With HSE06, we obtain for Ga-site Sn adjacent to a missing Ga atom in InGaZnO₄ (IGZO) in P2/m (ordered mixed crystal) (remark: the host may rearrange around Sn_Ga–v_Ga(+1); the host may rearrange around v_Ga(0); v_Ga can rearrange into a lower defect) an association energy for p-type limit, EF = Ev (> 0 is attractive) of 0.38 eV.
Calculations on Se-site Cl adjacent to Se-site Cl in zinc blende ZnSe in F4̄3m with HSE06 yield an association energy for p-type limit, EF = Ev (> 0 is attractive) of -0.37 eV and an association energy for EF = Ev + Eg/2 (> 0 is attractive) of -0.37 eV.
With r2SCAN, we obtain for Al on Si's site next to Cl on C's site in 4H-SiC in P63mc an association energy for (Al_Si-Cl_C)•• formed from Al_Si′ + Cl_C••• (> 0 is attractive) of 1.97 eV, an association energy for (Al_Si-Cl_C)• formed from Al_Si′ + Cl_C•• (> 0 is attractive) of 1.60 eV, an association energy for (Al_Si-Cl_C)× formed from Al_Si′ + Cl_C• (> 0 is attractive) of 1.31 eV, an association energy for (Al_Si-Cl_C)′ formed from Al_Si′ + Cl_C× (> 0 is attractive) of 0.91 eV and an association energy for (Al_Si-Cl_C)′′ formed from Al_Si′ + Cl_C′ (> 0 is attractive) of 0.62 eV.
With HSE06, we obtain for Cl on Se's site next to O on Se's site in 2H-WSe2 in P63/mmc an association energy for p-type limit, EF = Ev (> 0 is attractive) of 0.11 eV, an association energy for EF = Ev + Eg/2 (> 0 is attractive) of 0.11 eV, an association energy for n-type limit, EF = Ec (> 0 is attractive) of 0.21 eV and an association energy for neutral pair from neutral constituents (> 0 is attractive) of 0.21 eV.
Calculations on La-site Sr adjacent to a missing La atom in A-type lanthanum oxide with PBE0 (remark: the host may rearrange around Sr_La–v_La(-2); the host may rearrange around v_La(-1)) yield an association energy for (Sr_La-v_La)′′ formed from Sr_La′ + v_La′ (> 0 is attractive) of 0.22 eV.
Calculations on a substitutional In dopant adjacent to an interstitial O atom in silicon-I with r2SCAN yield an association energy for (In_Si-Oᵢ)′ formed from In_Si′ + Oᵢ× (> 0 is attractive) of -0.18 eV.
With r2SCAN, we obtain for Hf-site Nb adjacent to Hf-site Sn in monoclinic hafnium oxide in P2₁/c an association energy for (Nb_Hf-Sn_Hf)• formed from Nb_Hf• + Sn_Hf× (> 0 is attractive) of 0.09 eV, an association energy for (Nb_Hf-Sn_Hf)× formed from Nb_Hf× + Sn_Hf× (> 0 is attractive) of 0.10 eV, an association energy for (Nb_Hf-Sn_Hf)′′ formed from Nb_Hf× + Sn_Hf′′ (> 0 is attractive) of 0.21 eV and an association energy for (Nb_Hf-Sn_Hf)′′′ formed from Nb_Hf′ + Sn_Hf′′ (> 0 is attractive) of -0.25 eV.
Calculations on Ga-site Fe adjacent to Ga-site Si in wurtzite gallium nitride in P6₃mc with HSE06 yield an association energy for (Fe_Ga-Si_Ga)• formed from Fe_Ga× + Si_Ga• (> 0 is attractive) of 0.03 eV and an association energy for (Fe_Ga-Si_Ga)× formed from Fe_Ga′ + Si_Ga• (> 0 is attractive) of 0.60 eV.
Calculations on Zr-site La adjacent to Zr-site Y in monoclinic zirconia with r2SCAN yield an association energy for (La_Zr-Y_Zr)′′ formed from La_Zr′ + Y_Zr′ (> 0 is attractive) of -0.12 eV.
With r2SCAN, we obtain for Si-site C adjacent to an interstitial H atom in β-silicon nitride an association energy for (C_Si-Hᵢ)• formed from C_Si× + Hᵢ• (> 0 is attractive) of 1.06 eV, an association energy for (C_Si-Hᵢ)′ formed from C_Si× + Hᵢ′ (> 0 is attractive) of 1.98 eV and an association energy for (C_Si-Hᵢ)′′′ formed from C_Si′′ + Hᵢ′ (> 0 is attractive) of 1.33 eV.
With HSE06, we obtain for Zr-site Al adjacent to O-site F in ordered Hf₀.₅Zr₀.₅O₂ in Pc (ordered mixed crystal) (remark: the host may rearrange around Al_Zr(+1)) an association energy for Fermi level at the host's own trapped hole's level (> 0 is attractive) of 0.02 eV.
With r2SCAN, we obtain for P-site S adjacent to a missing In atom in zinc blende indium phosphide (remark: S_P–v_In(+1) can rearrange into a lower defect; S_P–v_In can rearrange into a lower defect; v_In(0) can rearrange into a lower defect; the host may rearrange around v_In(0); v_In can rearrange into a lower defect) an association energy for (S_P-v_In)• formed from S_P• + v_In× (> 0 is attractive) of 0.47 eV.
With HSE06, we obtain for Hf-site La adjacent to Si-site P in HfSiO₄ (hafnium silicate) in I4₁/amd an association energy for (La_Hf-P_Si)• formed from La_Hf× + P_Si• (> 0 is attractive) of 0.09 eV, an association energy for (La_Hf-P_Si)× formed from La_Hf′ + P_Si• (> 0 is attractive) of 0.52 eV and an association energy for (La_Hf-P_Si)′′ formed from La_Hf′ + P_Si′ (> 0 is attractive) of 0.12 eV.
With r2SCAN, we obtain for O-site N adjacent to an interstitial Cu atom in corundum (alumina) (remark: N_O–Cu_i(+5) may not be converged) an association energy for (N_O-Cuᵢ)••••• formed from N_O••• + Cuᵢ•• (> 0 is attractive) of -1.51 eV.
With HSE06, we obtain for Si-site Sb adjacent to a missing Si atom in zinc blende Si₀.₅Ge₀.₅ in F4̄3m (ordered mixed crystal) (remark: Sb_Si–v_Si(+1) can rearrange into a lower defect; Sb_Si–v_Si can rearrange into a lower defect) an association energy for (Sb_Si-v_Si)• formed from Sb_Si• + v_Si× (> 0 is attractive) of 0.39 eV.
With PBE0, we obtain for O-site S adjacent to an interstitial F atom in alpha-quartz silica (remark: S_O–F_i(+3) can rearrange into a lower defect; S_O–F_i(+3) may not be converged; the host may rearrange around S_O–F_i(+3); S_O(+2) may not be converged; the host may rearrange around S_O(+2); F_i(+1) can rearrange into a lower defect; F_i can rearrange into a lower defect) an association energy for (S_O-Fᵢ)••• formed from S_O•• + Fᵢ• (> 0 is attractive) of 2.18 eV.
With r2SCAN, we obtain for In-site Zr adjacent to In-site Zr in bixbyite indium oxide in Ia3̄ an association energy for (Zr_In-Zr_In)•• formed from Zr_In• + Zr_In• (> 0 is attractive) of -0.27 eV.
With HSE06, we obtain for Si-site Al adjacent to O-site F in zircon (ZrSiO₄) an association energy for (Al_Si-F_O)• formed from Al_Si× + F_O• (> 0 is attractive) of 0.63 eV, an association energy for (Al_Si-F_O)× formed from Al_Si′ + F_O• (> 0 is attractive) of 1.04 eV and an association energy for (Al_Si-F_O)′ formed from Al_Si′ + F_O× (> 0 is attractive) of 0.70 eV.
Calculations on Zn-site Li adjacent to Zn-site Mg in wurtzite zinc oxide in P6₃mc with HSE06 (remark: a level of Li_Zn(0) may be missing; Li_Zn probably holds its hole too weakly here) yield an association energy for p-type limit, EF = Ev (> 0 is attractive) of 0.00 eV and an association energy for neutral pair from neutral constituents (> 0 is attractive) of 0.00 eV.
With HSE06, we obtain for a substitutional N dopant adjacent to a substitutional Si dopant in C (carbon) in Fd3̄m an association energy for p-type limit, EF = Ev (> 0 is attractive) of 1.25 eV, an association energy for EF = Ev + Eg/2 (> 0 is attractive) of 1.25 eV, an association energy for n-type limit, EF = Ec (> 0 is attractive) of 1.69 eV and an association energy for neutral pair from neutral constituents (> 0 is attractive) of 1.27 eV.
With HSE06, we obtain for O-site N adjacent to Ga-site Zn in monoclinic gallium oxide (remark: N_O–Zn_Ga(+1) is lower with its parts further apart; N_O–Zn_Ga(+1) has rearranged away from the named sites; the host may rearrange around N_O–Zn_Ga(+1)) an association energy for (N_O-Zn_Ga)• formed from N_O•• + Zn_Ga′ (> 0 is attractive) of 1.03 eV.
Calculations on a substitutional B dopant adjacent to a substitutional B dopant in germanium-I with r2SCAN yield an association energy for (B_Ge-B_Ge)′′ formed from B_Ge′ + B_Ge′ (> 0 is attractive) of -0.68 eV.
With HSE06, we obtain for Si-site B adjacent to an O-on-N antisite defect in sinoite (disilicon dinitride oxide) an association energy for p-type limit, EF = Ev (> 0 is attractive) of 0.68 eV, an association energy for EF = Ev + Eg/2 (> 0 is attractive) of 2.01 eV and an association energy for neutral pair from neutral constituents (> 0 is attractive) of 5.59 eV.
Calculations on Cl on Te's site next to a vacancy of Te in zinc-blende CdTe in F-43m with HSE06 yield an association energy for p-type limit, EF = Ev (> 0 is attractive) of -0.51 eV.